Computed values

A neutral Y interstitial in Y₈CN₃ (R3̄m) (supercell size: 48 atoms, reference: pure elements) was studied in DFT (LDA) (remark: doubtful: it includes the strain energy of another functional's geometry), where its formation energy equals 2.68 eV.
A freestanding sheet of TiGeTe₆ (C2/m) (2 monolayers) was studied in rVV10, where its ionization energy equals 4.95 eV.
A Ni substitutional on Ti in C54 TiSi₂ (sublattice concentration 1/12) was studied in DFT (r2SCAN), where its lattice constant a equals 4.742 Å, its lattice constant b equals 8.212 Å, its lattice constant c equals 8.515 Å, its mean distance from the doped site to its 10 nearest neighbours equals 2.668 Å and its change in volume per atom equals -0.997 %.
Neutral Ta on the Ir site (next to 12 Ir) in TaIr₇ (Fm3̄m) (32-site supercell) was studied in DFT (PBEsol), where its density of states within about 0.4 eV of the Fermi level equals 0.743 states/eV per atom.